DFT results

Formula, Symmetry, System, Functional, Remark, Result
RuIr2Co, P4/mmm, "(110) surface, 7.5 Å film", BLYP, -, mean density of states in a window of roughly ±0.2 eV centred on EF 1.292 states/eV per atom; spin polarization near the Fermi level -15.07 %; maximum spin magnetic moment on a single atom 1.392 Bohr magnetons
Zr5Fe4Rh, P4/mmm, "(101)-oriented surface, film thickness 6.2 Å", HSE06, -, mean density of states in a window of roughly ±0.2 eV centred on EF 0.434 states/eV per atom; spin polarization near the Fermi level -0.82 %; maximum spin magnetic moment on a single atom 2.937 Bohr magnetons
Ta6Mo5Co, Immm, "(001) surface, 13.5 Å film", optPBE-vdW, -, mean density of states in a window of roughly ±0.2 eV centred on EF 0.851 states/eV per atom
BaIrIn2, R3m, "(11-20) surface, 4.7 Å film", HSEsol, -, mean density of states in a window of roughly ±0.2 eV centred on EF 0.670 states/eV per atom
Ti6CoSe2, P-62m, "(10-10) surface, 5.9 Å film", r2SCAN, -, mean density of states in a window of roughly ±0.2 eV centred on EF 1.373 states/eV per atom
Pt3In, P6_3/mmc, "(0001)-oriented surface, film thickness 4.6 Å", HSE06, -, mean density of states in a window of roughly ±0.2 eV centred on EF 0.785 states/eV per atom
ZrNb2N, P4/nmm, "(100) surface, 8.2 Å film", r2SCAN+SOC, -, mean density of states in a window of roughly ±0.2 eV centred on EF 0.748 states/eV per atom
ZrCoBC, -, "slab cut parallel to the (100) plane, roughly 10 angstroms thick, using the ordered phase's crystallographic axes, outermost cobalt atoms replaced by manganese", PBEsol, -, mean density of states in a window of roughly ±0.2 eV centred on EF 0.503 states/eV per atom; spin polarization near the Fermi level -34.69 %; maximum spin magnetic moment on a single atom 2.742 Bohr magnetons
Ti2ZnN, P6_3/mmc, "(10-10)-oriented surface, film thickness 10.3 Å", PBEsol, -, mean density of states in a window of roughly ±0.2 eV centred on EF 0.675 states/eV per atom
ReO3, P6/mmm, -, PBEsol, -, mean density of states in a window of roughly ±0.2 eV centred on EF 0.195 states/eV per atom; avg. Fermi velocity vF 7.513 10⁵ m/s
TaMoSe3Te, Cm, "two-dimensional crystal, 2-layer stack", r2SCAN+rVV10, -, mean density of states in a window of roughly ±0.2 eV centred on EF 0.230 states/eV per atom
Ag3SiTe4, Pmn21, "(110) surface, 11.3 Å film", r2SCAN, -, mean density of states in a window of roughly ±0.2 eV centred on EF 0.573 states/eV per atom
SrLa2Sn2, P4/mbm, "(100)-oriented surface, film thickness 13.5 Å", LDA, -, mean density of states in a window of roughly ±0.2 eV centred on EF 0.887 states/eV per atom
Ba6Pd2Zn, -, "slab cut parallel to the (11-20) plane, thickness ≈ 8 Å, indices referred to the ordered cell", vdW-DF3-opt2, -, mean density of states in a window of roughly ±0.2 eV centred on EF 0.921 states/eV per atom
ordered Hf0.5Zr2.5In2, P4/mmm, "(110)-oriented surface, film thickness 4.4 Å", HISS, -, mean density of states in a window of roughly ±0.2 eV centred on EF 1.198 states/eV per atom
CaLaPd2As2, P-3m1, -, HSE06, -, mean density of states in a window of roughly ±0.2 eV centred on EF 0.211 states/eV per atom
MgNb2Ir2, P4/mbm, "(100) surface, 7.6 Å film", HSE06, -, mean density of states in a window of roughly ±0.2 eV centred on EF 0.648 states/eV per atom
Zr6C2N, -, "slab cut parallel to the (101) plane, ~10 Å thick ({301} of the parent tetragonal lattice)", WC, -, mean density of states in a window of roughly ±0.2 eV centred on EF 0.746 states/eV per atom
La3Ag2Al4, -, "slab cut parallel to the (001) plane, roughly 8 angstroms thick, using the ordered phase's crystallographic axes, outermost aluminum atoms replaced by magnesium", HSE12s, -, mean density of states in a window of roughly ±0.2 eV centred on EF 0.774 states/eV per atom
Ru5Ni3, P3m1, "(11-20)-oriented surface, film thickness 6.6 Å", r2SCAN, -, mean density of states in a window of roughly ±0.2 eV centred on EF 1.487 states/eV per atom
Ta2W3Mo4, P-3m1, -, PBEsol, doubtful, mean density of states in a window of roughly ±0.2 eV centred on EF 0.372 states/eV per atom
ZrVAg, P4/nmm, -, r2SCAN+SOC, -, mean density of states in a window of roughly ±0.2 eV centred on EF 0.841 states/eV per atom
Au6CuIn2, P42/mnm, "(001) surface, 4.0 Å film", optB88-vdW, doubtful, mean density of states in a window of roughly ±0.2 eV centred on EF 0.456 states/eV per atom
V3Ir, Fm-3m, "(110)-oriented surface, film thickness 6.3 Å", optB88-vdW, -, mean density of states in a window of roughly ±0.2 eV centred on EF 1.238 states/eV per atom
AuInSn2, R3m, "(11-20) surface, 6.5 Å film", PBEsol, doubtful, mean density of states in a window of roughly ±0.2 eV centred on EF 0.260 states/eV per atom
MAX-phase V2GaC, -, "(11-20)-oriented surface, film thickness 7.3 Å", r2SCAN, -, mean density of states in a window of roughly ±0.2 eV centred on EF 0.588 states/eV per atom
Ni3Sb, Pm-3m, "(111)-oriented surface, film thickness 8.5 Å", TM, -, mean density of states in a window of roughly ±0.2 eV centred on EF 0.765 states/eV per atom
Mo2Pd3, I4/mmm, "(001)-oriented surface, film thickness 9.9 Å", vdW-DF3-opt2, -, mean density of states in a window of roughly ±0.2 eV centred on EF 0.880 states/eV per atom
YFe4As2, P4_2/mnm, "(100)-oriented surface, film thickness 10.7 Å", HISS, -, mean density of states in a window of roughly ±0.2 eV centred on EF 0.221 states/eV per atom; spin polarization near the Fermi level -12.05 %; maximum spin magnetic moment on a single atom 2.943 Bohr magnetons
Pt2Ag3, R-3m, "(10-11)-oriented surface, film thickness 7.2 Å", PBEsol, -, mean density of states in a window of roughly ±0.2 eV centred on EF 0.533 states/eV per atom
PdZn5, -, "slab cut parallel to the (010) plane, ~12 Å thick, outermost Zn replaced by Mg", OFR2, doubtful, mean density of states in a window of roughly ±0.2 eV centred on EF 0.304 states/eV per atom
TiPd2, I4/mmm, "(001)-oriented surface, film thickness 17.2 Å", BEEF-vdW, -, mean density of states in a window of roughly ±0.2 eV centred on EF 0.875 states/eV per atom